crystal, space group, theory, average volume per atom [Å^3/atom]
ytterbium magnesium osmium oxide (Yb2MgOsO6), No. 148, r2SCAN, 12